Computed values

- bct elemental tin(1 0 1) slab (I4/mmm), 15.4 Å thick: DFT (r2SCAN) work function 4.06 eV; vs observed: Sn (I41/amd): work function 4.35 eV
- tetragonal Au₂RhSc(1 0 0) slab (I4/mmm), 3.9 Å thick: DFT (r2SCAN) work function 4.31 eV